{"compound": "Cu2SrO3", "space_group": "No. 65", "method": "r²SCAN", "density [g/cm³]": 5.51, "energy above competing phases [meV/atom]": 8, "cohesive energy [eV/atom]": 4.56}
{"compound": "LiNaO", "space_group": "No. 198", "method": "r²SCAN", "density [g/cm³]": 2.25, "energy above competing phases [meV/atom]": 37, "cohesive energy [eV/atom]": 3.46}
{"compound": "CoNbB2", "space_group": "No. 62", "method": "r²SCAN", "density [g/cm³]": 7.59, "cohesive energy [eV/atom]": 6.49, "states at Fermi level [per eV per atom]": 0.36}
{"compound": "SrLaTiO4", "space_group": "Fmm2", "method": "r2SCAN+U", "density [g/cm³]": 5.74, "energy above competing phases [meV/atom]": 23}
{"compound": "Cr2AlNa3O6", "space_group": "No. 12", "method": "r2SCAN+U", "density [g/cm³]": 4.13, "energy above competing phases [meV/atom]": 12}
{"compound": "NH4NiCl3", "space_group": "No. 173", "method": "r²SCAN", "density [g/cm³]": 2.44, "energy above competing phases [meV/atom]": -2, "cohesive energy [eV/atom]": 3.32}
{"compound": "bismuth sodium titanate", "space_group": "No. 148", "method": "r²SCAN", "density [g/cm³]": 5.12, "energy above competing phases [meV/atom]": 39, "cohesive energy [eV/atom]": 5.59, "experiment": "Na0.5Bi0.5TiO3 (alloy, rhombohedral perovskite, R3c): density = 6.01 g/cm³ (ceramic, X-ray density, powder XRD Rietveld)"}
{"compound": "Li2BC5", "space_group": "No. 10", "method": "GGA-PBE", "density [g/cm³]": 2.23, "energy above competing phases [meV/atom]": 17, "cohesive energy [eV/atom]": 6.23, "states at Fermi level [per eV per atom]": 0.13}
{"compound": "Gd2Ni2Ga", "space_group": "Immm", "method": "r²SCAN", "density [g/cm³]": 8.89, "energy above competing phases [meV/atom]": -15, "cohesive energy [eV/atom]": 4.54, "states at Fermi level [per eV per atom]": 0.74}
{"compound": "GaNi3Li4Ge2", "space_group": "No. 166", "method": "r²SCAN", "density [g/cm³]": 5.79, "cohesive energy [eV/atom]": 3.40, "states at Fermi level [per eV per atom]": 0.381}
{"compound": "α-sodium hydroxide", "space_group": "No. 63", "method": "GGA-PBE", "density [g/cm³]": 1.95, "energy above competing phases [meV/atom]": -113, "cohesive energy [eV/atom]": 3.48, "experiment": "density = 2.03 g/cm³, cohesive energy = 999.75 kJ/mol (enthalpy of atomisation at 298.15 K)"}
{"compound": "rubidium lead trichloride", "space_group": "No. 173", "method": "r2SCAN+rVV10", "density [g/cm³]": 3.60, "energy above competing phases [meV/atom]": 91, "cohesive energy [eV/atom]": 3.30}